Simulation summary

Within HSE06@PBE, the (11-20) surface plane of trigonal SnSi<sub>2</sub> (P3m1) (4.1 Å film, hydrogen-capped) is found to have a calculated lowest direct bandgap of 2.679 eV.